DFT results

1. tetragonal Al2Ta5W (P-4m2): LDA (remark: doubtful: the average over energy may be far from the value at the Fermi level itself, and can even change the other way) density of states N(E) averaged over approximately E_F ± 0.2 eV 1.328 states/eV per atom
2. cubic CuInIrTi (F-43m): HSE06 (remark: doubtful: it includes the strain energy of another functional's geometry) formation energy -0.5 eV atom⁻¹